compound; system; method; remark; result
reaction [HfCl(OH)₅]²⁻ + Cl⁻ + H⁺ ⇌ [HfCl₂(OH)₄]²⁻ + H₂O in aqueous solution; -; PBE0-D3(BJ)/SMD//B3LYP-D4 with no outer waters and a literature proton hydration energy; not checked against measurements, and ωB97M-V/SMD's mean absolute error on binding constants is 8.1 log units; base-10 logarithm of the equilibrium constant at 25 °C 15.0
the aqueous equilibrium [Si(OH)4] + H4SiO4 ⇌ [Si(H3SiO4)(OH)3] + H2O; ligand, in any protonation state: silicate; ωB97M-V/C-PCM//B3LYP-D4 with no outer waters; not checked against measurements, and ωB97M-V/SMD's mean absolute error on binding constants is 8.1 log units; base-10 logarithm of the equilibrium constant at 25 °C 0.7
ligand exchange [NbO(OH)₃(H₂O)₂] + Cl⁻ + H⁺ ⇌ [NbOCl(OH)₂(H₂O)₂] + H₂O in water; -; r²SCAN-D4/SMD//B3LYP-D4 with no outer waters and a literature proton hydration energy; not checked against measurements, and ωB97M-V/SMD's mean absolute error on binding constants is 8.1 log units; base-10 logarithm of the equilibrium constant at 25 °C 8.6
the aqueous equilibrium [AsO2(OH)2]⁻ + H2O2 ⇌ [AsO2(HO2)(OH)]⁻ + H2O; ligand, in any protonation state: peroxide; ωB97M-V/SMD//B3LYP-D4 with 12 explicit outer waters; not checked against measurements, and ωB97M-V/SMD's mean absolute error on binding constants is 1.8 log units; "base-10 logarithm of the equilibrium constant at 25 °C -2.9; standard-state reaction Gibbs free energy (25 °C) 16.8 kJ mol⁻¹"